Calculated properties

hybrid DFT (HSE06) run on NiPt3O8 (space group P-3m1), +2.25% biaxial strain in the (0001) plane, other dimensions held finished: calculated band gap = 1.9 eV
hybrid DFT (HSE06) run on RbScGaF7 (space group Immm) finished: calculated band gap = 7.8 eV